{"formula": "Hf2Ta3 (110)", "sg": "C2/m, #12", "case": "8.8 Å film", "xc": "PBE", "remark": "doubtful: it includes the strain energy of another functional's geometry", "surface energy [J/m²]": 2.3}
{"formula": "cotunnite-type strontium hydride (001)", "sg": "Pnma, #62", "case": "7.2 Å film", "xc": "HSE06@PBE", "calculated band gap [eV]": 4.1}
{"formula": "β-H2CdO2", "case": "ultrathin sheet, 1 layer", "xc": "r²SCAN+D3(BJ)", "mean electron mass [electron masses]": 0.45}
{"formula": "ScAlN2 (11-20)", "sg": "P3m1, #156", "case": "10.0 Å film", "xc": "PBEsol", "surface energy [J/m²]": 1.5}
{"formula": "Ag3LiCd2", "sg": "P-3m1, #164", "xc": "MS2", "remark": "doubtful: it includes the strain energy of another functional's geometry", "energy of formation [eV per atom]": -0.1}
{"formula": "VSn2S2Se4", "sg": "C2/m, #12", "case": "ultrathin sheet, 1 layer", "xc": "PET-OMat-S (machine-learned potential)", "remark": "doubtful: it includes the strain energy of another functional's geometry", "energy of formation [eV per atom]": -0.4}
{"formula": "Sb4AsTe4Br", "sg": "Cm", "case": "sheet, 2 layers", "xc": "HSE06", "remark": "doubtful", "ionization potential [eV]": 5.5}
{"formula": "Sn2SSe3", "sg": "P-3m1, #164", "case": "Nb_Sn center (next to 6 Se), 8.33% Nb", "xc": "HSE03", "remark": "doubtful", "net spin moment of the cell [μB]": 0.500, "largest spin moment on one atom [μB]": 0.303}
{"formula": "ferroelectric orthorhombic zirconium dioxide (100)", "case": "13.1 Å film", "expt.": "ZrO2 (phase not stated): electron affinity 2.07 eV", "xc": "PBEsol", "remark": "doubtful: the cells may differ in a second way, such as a distortion that only some of them made, so their differences needn't come from the stated change", "electron affinity [eV]": 3.7}
{"formula": "K2TaNbO6", "sg": "Fm-3m, #225", "case": "Na_K center, 1 in 6", "xc": "MACE-MPA-0 (machine-learned potential)", "substitution energy [eV]": 0.2}
{"formula": "ilmenite NaSbO3", "sg": "R-3", "case": "(11-20) surface, 8.0 Å film", "xc": "r2SCAN", "mean distance to the nearest neighbour [Å]": 2.013, "distance between the film's outermost nuclei [Å]": 7.581, "shortest distance between two atoms [Å]": 1.849}
{"formula": "Cd2Mg2S3Te", "sg": "Pm, #6", "xc": "PBEsol", "remark": "doubtful", "static permittivity": 9}